First-principles data

formula & space group & case & functional & remark & result \\
\hline
Ag5ScY4 & P4/mmm & (110) surface plane, 9.9 Å slab & HSE06 hybrid DFT & - & theoretical energy gap 0.00 eV \\
Ga3AlP2As2 & Amm2 & neutral O interstitial, 32-atom cell & GGA-PBEsol & - & theoretical max. energy gap near E_F 1.163 eV; theoretical gap between the highest occupied and lowest unoccupied levels 1.163 eV \\
Al4PAs2Sb & Amm2 & neutral Al-on-As antisite defect (Al_As), relative to the pure elements, supercell of 32 atoms & vdW-DF2 & doubtful: it includes the strain energy of another functional's geometry & energy of formation 2.72 eV \\
Cu4ScY5 & P4/mmm & (110) surface plane, 9.7 Å slab & r2SCAN meta-GGA & - & work function φ 3.11 eV \\
Si5C7 & Pmm2 & Bi-on-Si substitution (Bi_Si) (site 4 of 5), substituted fraction x = 1/20 & GFN1-xTB (tight binding) & - & average DOS within approximately ±0.4 eV of the Fermi level 0.126 states/eV per atom \\
B4Te3SeS4 & P1 & - & PET-MAD-S 1.6+D3(BJ) (machine-learned potential) & - & heat of formation -0.22 eV/atom \\
La3Cr2N6 & I4/mmm & (101) surface, 3.7 Å film & HSE06 hybrid DFT & doubtful & work function φ 3.39 eV \\
Pb3SSe2 & C2/c & neutral Se-on-Pb antisite defect (Se_Pb) (site 2 of 2), relative to the pure elements, supercell of 36 atoms & SOGGA & doubtful: it includes the strain energy of another functional's geometry & energy of formation 2.13 eV \\
ZnCuCsSe2 & Cmme & neutral Se-on-Cu antisite defect (Se_Cu), calculated in a cell of 30 atoms & HSE06 hybrid DFT & doubtful: a hybrid seldom loses a moment, so this one has probably kept a false state from its start & theoretical max. energy gap near E_F 2.470 eV; theoretical gap between the highest occupied and lowest unoccupied levels 0.000 eV; total magnetic moment per cell 0.000 μ_B; max. atomic spin moment m_s 0.000 μ_B \\
PdPtTe4 & C2/m & (110) surface plane, 4.0 Å slab & r2SCAN meta-GGA & - & ⟨d_NN⟩ 2.586 Å; slab thickness between the outermost nuclei 2.676 Å; shortest interatomic contact 2.550 Å \\
Sr2Pt4Si3 & C2 & neutral Pt-on-Si antisite (4-fold site), 36-atom cell, from the pure elements & SevenNet-l3i5 (machine-learned potential) & - & energy of formation 1.39 eV \\
Ti2Pt2Se7Te & Pm & - & optB88-vdW & - & average DOS within approximately ±0.4 eV of the Fermi level 0.405 states/eV per atom \\